Simulation summary

The etch step (*Ge)Ge(OH)3 + HF(g) → *GeH + GeF(OH)3(g) (HF breaking the last Ge-Ge back bond; once the site has reacted with 2 H2O) on Ge(100)-(2×1), with one H on each dimer atom (1.28 nm² cell) was studied in RPBE//r2SCAN+rVV10 (remark: r2SCAN+rVV10 missed its lab check on barriers), where its ΔE‡ relative to the adsorbed reactants equals 1.86 eV and its TS energy relative to isolated reactants equals 1.59 eV.

The reaction Si-N + HCl → Si-Cl + H-N of one molecule with one Si-N bond in a-Hf2Si2O5N2 (attack on Si bonded to 3 O and 1 N, at one 1.7 Å bond chosen for a low-energy TS, the leaving N linked to 2 Si and 2 Hf with angles of 88°, 121° and 142° to that bond) was studied in r2SCAN on r2SCAN+rVV10 geometries (remark: barely checked against measurements; a learned potential made the glass; probably about 0.2 eV too low, to judge by coupled cluster on molecules; the search is unsure in glasses with a metal; the highest of 2 saddles; includes the molecule's move from another atom, where it may react more easily; the attacked bond doesn't fully break), where its activation barrier ΔE‡ referenced to the molecule's most stable precursor state at the bond equals 0.55 eV.

The reaction GaCl3(g) + H* → GaCl2* + HCl(g) (exchange with a surface group; the molecule's Cl atom bonds to the surface group's H atom, and the rest of the molecule stays on the surface) at a surface N atom on InN(000-1) surface with hydrogen adatoms (0.75 ML H coverage, 1.30 nm² surface cell) was studied in rev-vdW-DF2//r2SCAN+rVV10 (remark: not checked against measurements; the saddle may be that of another motion), where its forward reaction barrier from the adsorbed state equals 2.74 eV, its E_TS relative to separated reactants equals -0.38 eV, its reverse barrier relative to an intermediate state equals 0.25 eV and its overall energy barrier including desorption (largest rise from any state to a later one) equals 2.95 eV.

The etch step (*O)2SnF2 + HF(g) + H2O(g) → (*O)SnF3···*OH + H2O(g) (HF adding across the Sn-O back bond, with H2O as the proton's relay; once the site has reacted with 1 HF; Sn in place of the reacting Si atom; the site also has a dative bond to *OH) on α-cristobalite SiO2(101) with 4.9 single silanols per nm² (1.63 nm² cell) was studied in HSE06-D3(BJ)//r2SCAN+rVV10 (remark: r2SCAN+rVV10 missed its lab check on barriers; a barrierless path may exist; a higher saddle may lie on the way; the saddle covers only a later part of the step), where its ΔE‡ relative to the adsorbed reactants equals 0.51 eV.